DFT results

wurtzite AlN (space group P63mc), Mg on Al's site next to a vacancy of Al, net spin 2 μB at charge -2 and 1 μB at charge -3 by HSE06 hybrid DFT (remark: the pair isn't bound at some charges; such barriers missed their lab check, and real ones can be far lower) -> activation barrier for capture of an electron at charge -2, Marcus model 1.33 eV, hole capture barrier from Marcus theory (initial charge state -3) 1.56 eV
beta-Ga2O3 (space group C2/m), S on O's site next to a vacancy of Ga, on the Ga site with 4 O neighbours at a mean 1.84 Å and the O site with 3 Ga neighbours at a mean 1.91 Å, net spin 0 μB at charge -1 and 1 μB at charge -2, in a metastable form at charge -1 by HSE06 hybrid DFT (remark: the same atoms are lower as another defect; a lower electronic state was found; one charge is never the lowest (negative U); one vibration describes it poorly; from an extrapolated curve; such barriers missed their lab check, and real ones can be far lower) -> activation barrier for capture of an electron at charge -1, Marcus model 0.12 eV
zircon (ZrSiO4), N_O center, total magnetization (μB): 2 for q = +3, 1 for q = +2, metastable minimum for q = +2 by HISS (remark: one charge is never the lowest (negative U); the same atoms are lower as another defect; such barriers missed their lab check, and real ones can be far lower) -> activation barrier for capture of an electron at charge +3, Marcus model 1.34 eV, ΔE_b for hole capture, q = +2 (classical, from potential energy curves along the configuration coordinate) 0.06 eV, hole capture barrier from Marcus theory (initial charge state +2) 0.02 eV
anatase titanium dioxide (space group I4_1/amd), Ni_Ti center, spin state with total moment 1 μB for defect charge +1 and 0 μB for defect charge 0 by r2SCAN meta-GGA (remark: the same atoms are lower as another defect; from an extrapolated curve; such barriers missed their lab check, and real ones can be far lower) -> activation barrier for capture of an electron at charge +1, Marcus model 0.53 eV